Calculated properties

Calculations on the Si-N pair (Si_Al–N_i) in wurtzite aluminium nitride (P6_3mc, no. 186) (charge +1, spin 1/2, about Cs symmetry, nucleus: N with 1 N at 1.35 Å, 1 Si at 1.70 Å and 3 Al at 2.17 to 2.24 Å, part of the defect and with the most spin) with HSE06 yield an isotropic part of the nitrogen-14 hyperfine tensor of 16.1 MHz, a ¹⁴N anisotropic hyperfine constant b (A∥ = a + 2b) of 25.6 MHz, an e²Qq/h (¹⁴N) of -4.46 MHz, an asymmetry parameter of the electric-field-gradient (EFG) tensor of 0.19, a net unpaired spin inside the atomic Voronoi polyhedron of 0.486 electrons and a site-projected net spin of s character (PAW sphere) of 0.011 electrons. Calculations on Be on B's site next to a vacancy of B in h-BN (P63/mmc) (at the measured lattice, charge -1, spin 1/2, about C1 symmetry, nucleus: N with 2 B at 1.39 to 1.41 Å, with the most spin) with PBEsol on HSE06 geometries yield an isotropic part of the nitrogen-14 hyperfine tensor of 51.9 MHz, a ¹⁴N anisotropic hyperfine constant b (A∥ = a + 2b) of 36.4 MHz, an e²Qq/h (¹⁴N) of 3.94 MHz and a net unpaired spin inside the atomic Voronoi polyhedron of 0.740 electrons.